Simulation summary

DFT (PBEsol) gives the NiTi₂W(110) surface (space group P4/mmm, tetragonal) (4.4-Å-thick slab) (remark: doubtful) a density of electronic states g(E) within roughly 0.2 eV on either side of the Fermi level of 1.233 states/eV per atom.
r2SCAN+D3(BJ) gives a 2D sheet of IrS₄Sn (space group C2/m, monoclinic) (number of layers: 4) a density of electronic states g(E) within roughly 0.2 eV on either side of the Fermi level of 0.640 states/eV per atom.
DFT (PBEsol) gives the Au₅Ba₂Ga(100) surface (space group I4mm, tetragonal) (13.0-Å-thick slab) (remark: doubtful: the cells may differ in a second way, such as a distortion that only some of them made, so their differences needn't come from the stated change) a density of electronic states g(E) within roughly 0.2 eV on either side of the Fermi level of 0.438 states/eV per atom.
HISS gives the (11-20) surface of PtNi2Cu3 (space group P3m1) (3.9 Å film) a density of electronic states g(E) within roughly 0.2 eV on either side of the Fermi level of 0.240 states/eV per atom, a DOS spin polarization near EF of 13.89 % and a largest on-site spin moment of 0.988 Bohr magnetons.
mBEEF gives the InNbTi₂(001) surface (space group Cmcm, orthorhombic) (9.4-Å-thick slab) a density of electronic states g(E) within roughly 0.2 eV on either side of the Fermi level of 1.260 states/eV per atom.
DFT (r2SCAN) predicts that the (11-20) surface of ZrV3C4 (space group R-3m) (7.5 Å film) has a density of electronic states g(E) within roughly 0.2 eV on either side of the Fermi level of 0.462 states/eV per atom.
v2-sregTM gives the FeGe₂Y(112̄0) surface (space group R3̄m, rhombohedral) (8.0-Å-thick slab) (remark: not the ground state) a density of electronic states g(E) within roughly 0.2 eV on either side of the Fermi level of 0.683 states/eV per atom, a DOS spin polarization near EF of -35.02 % and a largest on-site spin moment of 2.265 Bohr magnetons.
r2SCAN+SOC gives the RuTi₃(110) surface (space group P4/mmm, tetragonal) (4.3-Å-thick slab) a density of electronic states g(E) within roughly 0.2 eV on either side of the Fermi level of 1.189 states/eV per atom.
DFT (r2SCAN) predicts that VPt3Zn2 (space group P4/mmm) has a density of electronic states g(E) within roughly 0.2 eV on either side of the Fermi level of 0.502 states/eV per atom.
HISS gives a thin (100)-oriented layer of Co₂FePt (≈7-Å-thick layer) a density of electronic states g(E) within roughly 0.2 eV on either side of the Fermi level of 0.219 states/eV per atom, a DOS spin polarization near EF of -10.60 % and a largest on-site spin moment of 3.482 Bohr magnetons.
DFT (r2SCAN) predicts that a thin (101)-oriented layer of Au₄Fe (roughly 8 Å in thickness, a {551} face of the cubic parent, outermost gold substituted with silver) has a density of electronic states g(E) within roughly 0.2 eV on either side of the Fermi level of 0.457 states/eV per atom, a DOS spin polarization near EF of -29.10 % and a largest on-site spin moment of 3.208 Bohr magnetons.
DFT (r2SCAN) predicts that AlScZr (space group I4mm, tetragonal) has a density of electronic states g(E) within roughly 0.2 eV on either side of the Fermi level of 0.705 states/eV per atom and an average electron speed at the Fermi level of 3.619 10⁵ m/s.
rev-vdW-DF2 gives the (001) surface of Rh2B (space group Pnnm) (7.9 Å film) a density of electronic states g(E) within roughly 0.2 eV on either side of the Fermi level of 1.047 states/eV per atom.
DFT-LDA gives the Mg₃Pd(112̄0) surface (space group P6₃/mmc, hexagonal) (11.5-Å-thick slab) (remark: doubtful) a density of electronic states g(E) within roughly 0.2 eV on either side of the Fermi level of 0.524 states/eV per atom.
rev-vdW-DF2 predicts that a sheet of PtTe2 (space group P63mc) (3 layers) has a density of electronic states g(E) within roughly 0.2 eV on either side of the Fermi level of 0.272 states/eV per atom.
DFT (PBEsol) predicts that Ba2CuO4 (space group I4/mmm) has a density of electronic states g(E) within roughly 0.2 eV on either side of the Fermi level of 0.533 states/eV per atom.
optB88-vdW predicts that ordered Ba₀.₇₅Ca₀.₂₅ (space group P4/mmm, tetragonal) has a density of electronic states g(E) within roughly 0.2 eV on either side of the Fermi level of 1.503 states/eV per atom.
hybrid DFT (HSE06) gives the GdGe₂Pt₂(100) surface (space group P4/nmm, tetragonal) (6.4-Å-thick slab) a density of electronic states g(E) within roughly 0.2 eV on either side of the Fermi level of 0.414 states/eV per atom and a largest on-site spin moment of 7.184 Bohr magnetons.
WC gives the (100) surface of Y2Pt2In (space group P4/mbm) (15.4 Å film) (remark: doubtful) a density of electronic states g(E) within roughly 0.2 eV on either side of the Fermi level of 0.609 states/eV per atom.
hybrid DFT (HSE06) predicts that the Ge₂Hf₂Ti(101) surface (space group P4/mbm, tetragonal) (9.8-Å-thick slab) has a density of electronic states g(E) within roughly 0.2 eV on either side of the Fermi level of 0.618 states/eV per atom.
WC predicts that the ordered Mg₁.₅Zn₁.₅La(112̄0) surface (space group R3m, rhombohedral) (7.5-Å-thick slab) has a density of electronic states g(E) within roughly 0.2 eV on either side of the Fermi level of 0.724 states/eV per atom.
WC gives Mo4Rh5Zn (space group P4/mmm) a density of electronic states g(E) within roughly 0.2 eV on either side of the Fermi level of 0.564 states/eV per atom.
r2SCAN+D3(BJ)+SOC gives the (100) surface of HfIrGe (space group Pnma) (6.5 Å film) a density of electronic states g(E) within roughly 0.2 eV on either side of the Fermi level of 0.525 states/eV per atom.
r2SCAN+SOC gives the (100) surface of YbCuAs2 (space group P4/nmm) (7.8 Å film) a density of electronic states g(E) within roughly 0.2 eV on either side of the Fermi level of 2.696 states/eV per atom.
vdW-DF2 gives AgY₃Zn₂ (space group P4/mmm, tetragonal) a density of electronic states g(E) within roughly 0.2 eV on either side of the Fermi level of 1.020 states/eV per atom.
DFT (PBEsol) predicts that the PtRh₂(101) surface (space group I4/mmm, tetragonal) (10.5-Å-thick slab) has a density of electronic states g(E) within roughly 0.2 eV on either side of the Fermi level of 1.591 states/eV per atom.
HSE12s predicts that the (110) surface of WCr5 (space group C2/m) (11.0 Å film) has a density of electronic states g(E) within roughly 0.2 eV on either side of the Fermi level of 0.526 states/eV per atom.
DFT-LDA gives the Ge₃Ir₂Ti₃(101̄0) surface (space group P6̄2m, hexagonal) (18.3-Å-thick slab) a density of electronic states g(E) within roughly 0.2 eV on either side of the Fermi level of 0.794 states/eV per atom.
DFT-LDA predicts that the Au₃Pd₄Ti₄(001) surface (space group I4/mmm, tetragonal) (15.7-Å-thick slab) has a density of electronic states g(E) within roughly 0.2 eV on either side of the Fermi level of 1.010 states/eV per atom.
WC predicts that the (110) surface of Nb2Ru3Al (space group P4/mmm) (6.6 Å film) (remark: doubtful) has a density of electronic states g(E) within roughly 0.2 eV on either side of the Fermi level of 0.671 states/eV per atom.
DFT (r2SCAN) predicts that the RhRuTiZn(110) surface (space group F4̄3m, cubic) (8.5-Å-thick slab) has a density of electronic states g(E) within roughly 0.2 eV on either side of the Fermi level of 0.557 states/eV per atom.
hybrid DFT (HSE06) gives Ba2CaTaO6 (space group C2/m) a density of electronic states g(E) within roughly 0.2 eV on either side of the Fermi level of 0.705 states/eV per atom.